Computed values

F-covered SiO₂(0001) (α-quartz, 9.7 F/nm²), etch step (*O)SiF3 + COF2(g) → *OCOF + SiF4(g) (COF2 breaking the last Si-O back bond; once the site has reacted with 1 HF), 1.44 nm² surface cell
functional: HSE06-D3(BJ)//r²SCAN+rVV10 with a ωB97M-V cluster correction
remark: r2SCAN+rVV10 missed its lab check on barriers
activation barrier (from the adsorbed state): 2.66 eV
transition-state energy (relative to the separated reactants): 2.44 eV
reverse barrier (from the adsorbed products): 2.86 eV
overall barrier (largest rise from any state to a later one, desorption included): 2.66 eV

HfF₄(100) facet, ligand transfer F* + AlCl(CH3)2 → CH3* + AlFCl(CH3), which hands CH3 to a top Hf atom (originally bonded to 6 F), 1.52 nm² surface cell
functional: RPBE//r²SCAN+rVV10
remark: r2SCAN+rVV10 missed its lab check on barriers; a higher saddle may lie on the way; a lower path may exist; the barrier may be largely the molecule's release from another site
activation barrier (from the adsorbed state): 1.14 eV
transition-state energy (relative to the separated reactants): 0.84 eV
reverse barrier (from the adsorbed products): 0.92 eV
overall barrier (largest rise from any state to a later one, desorption included): 1.14 eV

clean Ge(001)-2×1, reaction SiH2Cl2(g) → SiHCl2* + H* (dissociative adsorption; SiHCl2 goes to the P atom and H to the Ge atom) at the two atoms of one dimer (bare Ge and bare P), 2.56 nm² cell
functional: rev-vdW-DF2//r²SCAN+rVV10
remark: r2SCAN+rVV10 missed its lab check on barriers
activation barrier (from the adsorbed state): 0.44 eV
transition-state energy (relative to the separated reactants): 0.00 eV
reverse barrier: 1.30 eV
overall barrier (largest rise from any state to a later one): 0.44 eV

silicon (100) surface in the 2×1 reconstruction with one hydrogen atom at each end of every dimer, etch step (*Si)SiBr3 → *SiBr + SiBr2(g) (SiBr2 leaving; once the site has reacted with 2 HBr), 1.18 nm² surface cell
functional: HSE06-D3(BJ)//r²SCAN+rVV10
remark: r2SCAN+rVV10 missed its lab check on barriers; the saddle may be that of another motion
activation barrier: 1.44 eV
overall barrier (largest rise from any state to a later one, desorption included): 1.96 eV